BiSbSe3 in #31 / LDA / V/N 26.6 A^3/atom
HfMn3CuZn in R3m / N12 / V/N 12.8 A^3/atom
VNbIn2O8 in #3 / LDA / V/N 11.2 A^3/atom
Al2Ga2NAs3 in Pmm2 / optB88-vdW / V/N 20.3 A^3/atom